Calculated properties

YTeCl (space group P21/m) / vdW-DF-cx / net moment 0.0 μB per atom
ordered LiSr0.5Ca0.5H3 (space group #225) / r²SCAN / net moment 0.0 μB per atom
Gd2Ni2In (space group #65) / r²SCAN / net moment 0.0 μB per atom
Hf2TiO3 (space group #189) / r²SCAN / net moment 0.0 μB per atom